First-principles data

Q: What does r2SCAN on HSE06 geometries give for Cu at a substitutional site in diamond cubic Si [Fd3̄m] (charge -2, spin 1/2, about Cs symmetry, nucleus: Si with 1 Cu at 2.31 Å and 3 Si at 2.34 to 2.37 Å, with the most spin)?
A: The net spin on the atom (in its Voronoi cell) is 0.214 electrons.